DFT results

| crystal | symmetry | theory | remark | formation enthalpy [eV/atom] |
|---|---|---|---|---|
| rubidium scandium bismuth telluride Rb2Sc2Bi2Te | I4/mmm | optPBE-vdW | - | -0.65 |
| Zr6GeP2 | P-62m | SevenNet-0 (machine-learned potential) | - | -0.92 |
| cerium hafnium oxide Ce2HfO6 | P-3m1 | optB86b-vdW | doubtful: it includes the strain energy of another functional's geometry | -3.67 |
| potassium calcium zirconium selenide K2CaZrSe4 | P2/m | PET-MAD-S 1.6 (machine-learned potential) | - | -1.78 |
| barium strontium indium oxide BaSrIn4O8 | P1 | r2SCAN | doubtful: it includes the strain energy of another functional's geometry | -2.10 |
| Cs2CdSnTeSe3 | Cm | PBEsol | - | -0.78 |
| Mg4Pd3Zn | R-3m | r2SCAN | - | -0.57 |
| strontium copper tin germanide Sr2Cu2SnGe3 | Amm2 | PBEsol | - | -0.45 |
| Mg4Hf4Cu3AgAu4 | P-43m | r2SCAN | - | -0.38 |
| intermetallic TaMoPt8 | Cmmm | SCAN | doubtful: it includes the strain energy of another functional's geometry | -0.36 |
| Sc3In3Sb2Se4 | P-1 | r2SCAN | - | -1.03 |
| Rb3NbCO8 | Cm | SCAN | doubtful: it includes the strain energy of another functional's geometry | -1.87 |
| Sc2Cu4SiGeC2 | Amm2 | PET-OMat-S (machine-learned potential) | - | -0.08 |
| Pb4MgSeTe4 | I4/mmm | SevenNet-l3i5 (machine-learned potential) | - | -0.49 |
| hafnium cobalt silicide Hf2Co3Si4 | P-3m1 | PET-OMat-S (machine-learned potential) | - | -0.38 |
| Mg2La2Sb2O | I4/mmm | LDA | - | -1.50 |